Computed values

Within transition-state theory on r²SCAN+rVV10, the reaction O-H* + Ru(tmm)(CO)3 → O-Ru(CO)3(tmm·H)* (Ru(tmm)(CO)3 = tricarbonyl(trimethylenemethane)ruthenium) at a full inhibitor layer of trimethoxy(phenyl)silane (bound by SiPh(OMe)3 + H* → SiC8H11O2* + CH4O; 2.1 per nm²) on a-SiO2 with a surface OH coverage of 4.1 per nm² (at a gas pressure of 10 Pa, in a 1.45 nm² simulation cell) (remark: not checked against measurements; one patch of a glass that a learned potential made; the product can fall back, so it assumes a further step that takes 1 s; the slab has a lower form; with estimated vibrations) is found to have a log10 of the net turnover frequency in s⁻¹ at 150 °C, neglecting competing reactions of -15.2, a log10 of the net turnover frequency in s⁻¹ at 250 °C, neglecting competing reactions of -15.0 and a log10 of the net turnover frequency in s⁻¹ at 350 °C, neglecting competing reactions of -14.9.